Calculated properties

compound & symmetry & system & method & remark & result \\
\hline
amorphous indium gallium zinc oxide with an atomic ratio of In:Ga:Zn = 5:1:3 & - & O atom (bonded to 2 In and 1 Zn; 3.76 Å from the defect) at interstitial H (charge -1; as a hydroxyl; nearest metals In at 2.3 Å, Zn at 2.5 Å, In at 2.5 Å, In at 2.7 Å and Zn at 3.0 Å) & r²SCAN & not checked against measurements; a learned potential made the glass; metals trap two of the electrons, and in HSE06 such forms are almost never as stable as charge +1; includes a lasting rearrangement of the glass; without the cell's charged background, about 0.2 eV higher per unit of positive charge; with the core hole its sign may differ & O 1s BE shift (initial state only) vs. mean O BE of the defect-free film -0.22 eV; initial-state chemical shift of the O 1s XPS binding energy from the same atom's defect-free value -0.06 eV \\
HZO (HfZrO$_4$) & No. 7 & complex of Ta at the Hf position and C at the O position, polar orthorhombic phase, Hf and Zr in alternate (001) planes, charge 0, spin 1/2, on the O site with 2 Hf and 1 Zr at a mean 2.11 Å, about C1 symmetry, nucleus: O with 1 Hf at 2.13 Å, 2 Zr at 2.15 to 2.28 Å and 1 Ta at 2.21 Å, 2.73 Å from the atom with the most spin & DD-PBE0 on HSE06 geometries & this charge is never the stable one & isotropic ¹⁷O hyperfine constant A$_{iso}$ -22.0 MHz; axial component of the ¹⁷O hyperfine tensor, (A∥ − A$_{iso}$)/2 -6.36 MHz; e²qQ/h for ¹⁷O -2.21 MHz; site spin magnetisation (Voronoi-cell integration) 0.045 electrons \\
amorphous indium gallium zinc oxide with an atomic ratio of In:Ga:Zn = 3:2:1 & - & Ga atom (bonded to 4 O at 1.81 to 1.86 Å), defect-free, quenched sample 6 & r²SCAN & such values missed their lab check; a learned potential made the glass & ⁷¹Ga quadrupolar coupling constant C_Q 14.0 MHz; EFG asymmetry parameter η 0.82 \\
isolated Ta adatom at the A-type step (square microfacet) of Pd(111) & - & - & transition-state theory on r²SCAN+rVV10 with PBEsol's prefactor & this method missed its lab check on barriers; the adatom is metastable, as it's lower once it enters or rearranges the surface; the program warned about an electronic state; the slab's magnetism may be an artefact; the prefactor is assumed, and may be tenfold off & adatom jump rate per path on the terrace at 25 °C 1e+10 s⁻¹; adatom jump rate per path on the terrace at 100 °C 3.3e+10 s⁻¹; adatom jump rate per path on the terrace at 250 °C 1.2e+11 s⁻¹ \\
4H-SiC & P63mc & Al on Si's site next to B on Si's site, 4H polytype, charge -1, spin 1/2, on the hexagonal site of Si and the quasi-cubic site of Si, about Cs symmetry, nucleus: C with 4 Si at 1.88 to 1.90 Å, 2.94 Å from the atom with the most spin, mean of 2 alike & HSE06 & - & smallest-magnitude principal value of the ¹³C hyperfine tensor 9.85 MHz; ¹³C hyperfine principal value A$_2$ (intermediate in magnitude) 10.1 MHz; ¹³C hyperfine principal value A$_{zz}$ (largest in magnitude) 25.3 MHz; core-polarization contribution to the ¹³C isotropic hyperfine coupling constant -5.36 MHz \\
non-crystalline Zr$_2$Al$_2$O$_7$ & - & one H2 molecule & PBE0-D3(BJ) on r²SCAN+rVV10 geometries & not checked against measurements; a learned potential made the glass; for the intact gas, which may also react with the glass & binding energy at the deepest site in the host (free gas as zero, negative if bound, median across 5 cells) 0.05 eV \\
Pt$_2$Al$_3$ & No. 164 & anti-site disordering, long-range order parameter 0.00, where 1 is ordered and 0 random, atoms at rest, averaged over directions & PBEsol + Kubo-Greenwood & not checked against measurements; the lattice partly rebuilt itself on relaxing; a cell changed shape, which a film might not allow; not fully relaxed & ρ$_{res}$ 156 uOhm cm \\
monoclinic zirconia & - & complex of Mg at the Zr position and C at the O position, charge -2, on the O site with 3 Zr at 2.05 to 2.16 Å, atom: O with 2 Zr at 2.01 to 2.14 Å and 1 Mg at 2.06 Å, 2.1 Å from the defect & r²SCAN ΔSCF & such values missed their lab check & O 1s BE shift referenced to the same crystallographic site in the pristine host -0.74 eV; O 1s core-level shift with respect to the site-averaged pristine bulk value -0.97 eV; initial-state component of the oxygen 1s XPS chemical shift, referenced to the same crystallographic site in the defect-free host -0.75 eV; final-state term of the O 1s CLS (referenced to the equivalent site in the defect-free bulk) 0.01 eV \\
diamond cubic Si & Fd-3m & Bi on Si's site next to a vacancy of Si, charge 0, spin 1/2, about Cs symmetry, nucleus: Si with 3 Si at 2.34 to 2.36 Å, with the most spin, mean of 2 alike & HSE06 & the ground state is unsure; may be spin-contaminated; the isotropic part lacks core polarization & weakest principal silicon-29 hyperfine coupling -233 MHz; intermediate-magnitude principal value of the ²⁹Si hyperfine tensor -234 MHz; ²⁹Si A-tensor eigenvalue of greatest magnitude -383 MHz \\
hexagonal-phase La$_2$O$_3$(0001), bare & - & band of the antisymmetric La-O stretch of O bonded to Hf and three La (one mode per cell) at the reacting site after the step HfCl4 → HfCl3* + Cl*, 1.2 nm² cell & PBEsol & not checked against measurements; other bonds also changed, which the equation doesn't show; the product may have lower forms; less sure, as it couples to atoms that were held; rough, from few k-points & total in-plane IR intensity per cell (both components added) 280 km/mol \\
amorphous indium gallium zinc oxide with an atomic ratio of In:Ga:Zn = 1:1:4 & - & Zn atom (bonded to 4 O; 3.23 Å from the defect) at an O vacancy holding one H (charge -1; as H on metal; the missing O was bonded to 1 In and 2 Zn; nearest metals Zn at 1.6 Å, Zn at 1.8 Å, In at 1.8 Å, In at 2.8 Å and Zn at 2.8 Å) & LAK on r²SCAN geometries & such values missed their lab check; a learned potential made the glass; metals trap two of the electrons, and in HSE06 such forms are almost never as stable as charge +1; the sign means little, as η is near 1 & ⁶⁷Zn NMR quadrupolar coupling parameter C_Q 20.1 MHz \\
tantalum phosphide (TaP) & No. 109 & free-standing (001) slab, 1.14 nm thick,, 8 atomic layers, unlike faces with the top one Ta-terminated, with 9 O atoms/nm² adsorbed in an ordered layer on the top face, 300 K, current along the more conductive in-plane <100> axis & r²SCAN & not checked against measurements & ballistic conductance per unit width 4.38 G₀/nm; Sharvin conductance per unit area 0.298 ×10¹⁵ S/m²; conductance per unit cross section relative to bulk in the ballistic limit 5.83; fraction of bulk conductivity at the same constant scattering time 5.64 \\
substitutional zinc on an tantalum site in a-Ru$_{50}$Ta$_{50}$ & - & mean over sites & PBEsol on r²SCAN geometries & the same calculation in r2SCAN missed its lab check; a learned potential made the glass; only 2 sites gave a value; sites were chosen for an easy hop of the host's atom & difference in vacancy-mediated diffusion activation energy from Ta self-diffusion, taken as barrier difference less vacancy binding energy -0.61 eV \\
Si–C bond cleavage in the low-k organosilicate cluster model Si(OSiH$_3$)$_2$(OH)–CH$_3$ by OH⁻ with N(CH$_3$)$_4$⁺ in aqueous solution & - & 3 further explicit waters, etchant at 1 mol/L, its parts already together, associative path & ωB97M-V/SMD//B3LYP-D4 & this method missed its lab check & G$_{rel}$ of the reactant complex (RC) at 25 °C, with the infinitely separated reactants set to zero -18.6 kJ/mol; first transition-state free energy referenced to the reactants at infinite separation (silicon–oxygen bond formation, 25 °C) 48.6 kJ/mol; ΔG(separated reactants → intermediate adduct) at 25 °C 21.8 kJ/mol; ΔG(isolated reactants → transition state 2) for Si–C cleavage accompanied by H transfer at 25 °C 120.5 kJ/mol; G$_{rel}$ of the product complex (25 °C, reference: infinitely separated reactants) -103.9 kJ/mol \\
acac adsorbed on Al-terminated Ni2Al3(10-11) & - & acac: acetylacetonate & RPBE//rev-vdW-DF2 & the same calculation in rev-vdW-DF2 missed its lab check & formation energy referenced to gas-phase CH$_4$, H$_2$O and H$_2$ 4.37 eV \\
the aqueous cleavage of the Si-O bond of SiF3-OHf(OH)3 (a cluster model of a silicate of Hf) by HF & - & 3 further explicit waters, etchant at 1 mol/L, associative path & LC-ωPBE-D3(BJ)/SMD//B3LYP-D4 & this method missed its lab check; includes the metal's uptake of water; the metal may hold too few waters; forms with a further bridge, which can be much lower, were left out & free energy of adduct intermediate IM3 with respect to the isolated reactants at 25 °C -59.6 kJ/mol; ΔG$_{IM4}$ relative to the sum of the isolated reactants (adduct, T = 25 °C) -59.7 kJ/mol; free-energy difference at 25 °C (fifth transition state, with Si–O cleavage, minus separated reactants) -29.6 kJ/mol; G$_{rel}$ of the product complex (25 °C, reference: infinitely separated reactants) -51.4 kJ/mol \\